DFT results

## Ba2InNbO6 (space group P4/mmm), -0.5% biaxial strain in the (001) plane
SevenNet-l3i5 (machine-learned potential) results
atomic volume: 14.9 Å³ per atom